iridium(IV) oxide [P4₂/mnm], bound Cl–vacancy pair, with the vacancy on the O site,, chlorine with 3 Ir and 5 O in its coordination shell / r2SCAN / Cl vibrational energy ħω (lowest of three modes, frozen host lattice): 21 meV / second-lowest of the three local vibrational mode energies of Cl (host atoms fixed): 56 meV / energy of the highest of the three local vibrational modes of Cl in a frozen host lattice: 69 meV
Au [Fm-3m], interstitial Cl, most stable site, Cl next to 4 Au / r2SCAN / Cl vibrational energy ħω (lowest of three modes, frozen host lattice): 33 meV / second-lowest of the three local vibrational mode energies of Cl (host atoms fixed): 33 meV / energy of the highest of the three local vibrational modes of Cl in a frozen host lattice: 33 meV
dipalladium silicide [P-62m], interstitial Cl (Clᵢ) diffusion, on the way Cl takes a site of Pd and pushes that atom out, at the highest saddle for diffusion in three dimensions, Cl next to 1 Si and 4 Pd, host Si/Pd displaced off the lattice sites / r2SCAN / lower vibrational energy ħω of Cl perpendicular to the migration path (host atoms fixed): 24 meV / higher vibrational energy ħω of Cl perpendicular to the migration path (host atoms fixed): 34 meV
titanium monoaluminide [P4/mmm], Clᵢ defect, chlorine in its most stable position, adjacent to 1 Al and 4 Ti, with off-site displacement of host Al / r2SCAN (remark: run without spin, though r2SCAN would give the crystal moments) / Cl vibrational energy ħω (lowest of three modes, frozen host lattice): 43 meV / second-lowest of the three local vibrational mode energies of Cl (host atoms fixed): 43 meV / energy of the highest of the three local vibrational modes of Cl in a frozen host lattice: 49 meV
HfB2 [P6/mmm], Cl trapped at a vacancy of Hf, Cl next to 4 B and 2 Hf / r2SCAN / Cl vibrational energy ħω (lowest of three modes, frozen host lattice): 34 meV / second-lowest of the three local vibrational mode energies of Cl (host atoms fixed): 34 meV / energy of the highest of the three local vibrational modes of Cl in a frozen host lattice: 39 meV